First-principles data

| crystal | symmetry | case | functional | remark | ⁶⁹Ga isotropic hyperfine coupling [MHz] | ⁶⁹Ga anisotropic hyperfine parameter b (A∥ = a + 2b) [MHz] |
|---|---|---|---|---|---|---|
| GaN | - | complex of a gallium vacancy and a hydrogen interstitial, charge 0, spin 1, about Cs symmetry, nucleus: Ga with 4 N at 1.88 to 1.99 Å, 3.29 Å from the atom with the most spin, mean of 2 alike | PBEsol on HSE06 geometries | the isotropic part lacks core polarization | -17.5 | -0.70 |
| monoclinic ZnGaInO4 | P2/m, no. 10 | complex of aluminum replacing zinc and an oxygen interstitial, Ga and Zn ordered in rows, charge 0, spin 1/2, about C1 symmetry, nucleus: Ga with 5 O at 1.82 to 2.18 Å, 1.82 Å from the atom with the most spin | HSE06 | this charge is never the stable one; the isotropic part lacks core polarization | -67.4 | 1.25 |
| monoclinic Ga2O3 | - | magnesium replacing gallium, charge +1, spin 1, on the Ga site with 6 O at a mean 2.00 Å, about C1 symmetry, nucleus: Ga with 4 O at 1.81 to 1.90 Å, 4.58 Å from the atom with the most spin | DD-PBE0 on HSE06 geometries | the isotropic part lacks core polarization | -27.6 | -0.35 |
| GaAs | - | gallium vacancy, charge -1, spin 1, about C3v symmetry, nucleus: Ga with 4 As at 2.46 to 2.48 Å, 2.46 Å from the atom with the most spin, mean of 6 alike | PBEsol on HSE06 geometries | probably depends on the cell's size; the isotropic part lacks core polarization | 2.11 | 3.18 |